[LDA] bilayer of GaSe-type GaInS2 (S-Ga-In-S from the bottom) on GaSe sliding from AbbA BccB to AbbA CaaC stacking, stacking listed bottom to top, anions in uppercase, layers strained to a common in-plane lattice constant (remark: not checked against measurements): unit-cell parameter = 3.684 Å, change in the potential step ΔV = V(vacuum above) − V(vacuum below) = 44.6 mV, switchable 2D polarisation (half the magnitude of the change in vertical dipole per unit area) = 0.197 pC/m, sliding barrier (out of AbbA BccB stacking) = 16.90 meV per unit cell, sliding barrier per area (out of AbbA BccB stacking) = 1.438 meV/Å², sliding barrier (out of AbbA CaaC stacking) = 15.21 meV per unit cell